Simulation summary

Crystal, Case, Theory, Remark, Si 2p chemical shift relative to the same atom in the absence of the defect [eV], "Si 2p core-level shift in the initial-state approximation, with respect to the same atom in the absence of the defect [eV]", Final-state contribution to the Si 2p core-level shift relative to the same atom without the defect [eV]
nitrided SiO2 on Si(001), Si atom (bonded to 3 O at 1.60 to 1.63 Å and 1 S at 2.10 Å; bonded to the added S; 2.2 Å into the amorphous SiO2 from the interface) at an N dangling bond (backed by two Si) with S in place of the N (charge 0; 2.1 Å into the amorphous SiO2 from the interface) in a stack, PBEsol ΔSCF on HSE06 geometries, atoms' shifts narrowly missed their lab check; one small model of the interface; the frozen core made Si's shifts 12% too large in test molecules, 0.05, 0.30, -0.25